r²SCAN gives ThPdIn [P-62m] an interband ε$_{2}$ at 3 eV of 11 and an interband ε$_{2}$ at 5 eV of 12.
r2SCAN shifted to the HSE06 gap+SOC gives WMo$_{3}$Te$_{4}$Se$_{4}$ [P3m1] a refractive index n (λ → ∞) of 3.83, a high-frequency relative permittivity of 14.7, an index of refraction at 589 nm of 4.47, an optical birefringence (λ → ∞) of 0.816, a 589 nm birefringence of 1.087 and a direct absorption onset at α = 1 μm⁻¹ of 1.30 eV.
HSE gives Cs$_{2}$Pt$_{3}$PaO$_{12}$ [R-3m] a calculated band-gap energy of 0.00 eV.
r²SCAN gives La12CuIn3 [P4/mmm] a net magnetization of 0.012 T and a DOS spin polarization at E$_{F}$ of 1 %.